Calculated properties

Cu3Au-type TiIr3, lanthanum substitutional on titanium, site fraction 1/8 by DFT-r2SCAN => density of states within about 0.4 eV of the Fermi energy 0.742 states/eV per atom
ScNi4Cu (space group F-43m), neutral copper vacancy, supercell size: 24 atoms by DFT-r2SCAN => density of states within about 0.4 eV of the Fermi energy 0.896 states/eV per atom
TiNi3Zn2 (space group P-3m1), Co substituting for Ni (next to 1 Ti and 7 Zn), 16.7% Co by HSE03 => density of states within about 0.4 eV of the Fermi energy 0.574 states/eV per atom
AlB2 (space group P6/mmm) by DFT-PBEsol => density of states within about 0.4 eV of the Fermi energy 0.126 states/eV per atom
Y5Ru4Ga (space group P4/mmm), neutral Y vacancy (13-fold site), 40-atom cell by DFT-HSE06 => density of states within about 0.4 eV of the Fermi energy 0.488 states/eV per atom
V4AuCuC2 (space group P-6m2), Ni substituting for Cu, 1 in 4 by DFT-HSE06 => density of states within about 0.4 eV of the Fermi energy 0.432 states/eV per atom
Hf2ZrCo3 (space group P4/mmm), nickel substitutional on cobalt (14-fold site), site fraction 1/12 by DFT-r2SCAN => density of states within about 0.4 eV of the Fermi energy 0.556 states/eV per atom, spin polarization near the Fermi level 43.97 %, net spin magnetic moment per cell 10.36 μ_B, highest spin moment of any atom 1.464 μ_B
LaYGa2 (space group P4/mmm), tin substitutional on gallium, site fraction 1/16 by r2SCAN+SOC => density of states within about 0.4 eV of the Fermi energy 0.492 states/eV per atom